Simulation summary

crystal	system	theory	remark	result
Ga in place of Ge at the interface of Y3Ge5(0001) on Ge(111)	1.2×10¹⁴ per cm²	r²SCAN	the Fermi level reaches a band edge; an idealized interface; this method failed its lab check	shift of the electron barrier (doped less clean) 0.16 eV
VRh3(110)/c-BN(110)	-	r2SCAN+rVV10	-	shortest distance across 2.09 Å; interface dipole -1.34 eV
NiSi2 on a Si(110) substrate, with segregated In	-	r2SCAN with HSE06 band edges	this method failed its lab check	electron barrier 0.55 eV; hole barrier 0.56 eV
P63/mmc La(0001) on Fm-3m PrH2(111)	-	r2SCAN+rVV10	-	work of separation 1.33 J/m²; shortest distance across 2.41 Å; contact potential 0.49 eV
V5Si3 on a diamond(111) substrate	-	r2SCAN with HSE06 band edges	this method failed its lab check	electron barrier 3.72 eV; hole barrier 1.58 eV
amorphous HfO2 on GaP	-	dielectric-dependent PBE0	a learned potential made the glass; this method failed its lab check	calculated insulator gap 6.231 eV
K on a 3C-SiC(110) substrate	-	r2SCAN with HSE06 band edges	this method failed its lab check	electron barrier 1.03 eV; hole barrier 1.19 eV
Cd(0001) on AlF3(10−10) (rhombohedral trifluoride structure)	-	r2SCAN+rVV10 with HSE06 band edges	-	electron barrier 1.58 eV
amorphous Nb0.7Si0.3O2.35 on 4H-SiC	-	r2SCAN with hybrid band edges	a learned potential made the glass; this method failed a lab check: barrier for electrons	electron barrier -0.008 eV
P-6m2 WC(10-10) on Fm-3m Ir2P(100)	-	r2SCAN+rVV10	-	work of separation 6.56 J/m²; shortest distance across 2.11 Å; contact potential 0.52 eV
Ba2SnO4(001)/GaAs(100) stack	-	r2SCAN+rVV10 with HSE06 band edges	-	valence offset (film less substrate) -3.04 eV; conduction offset (film less substrate) 0.08 eV
TiO2(110) (P4_2/mnm)/RbIO3(11-20) stack	-	r2SCAN+rVV10 with HSE06 band edges	-	valence offset (film less substrate) 0.20 eV; conduction offset (film less substrate) -0.02 eV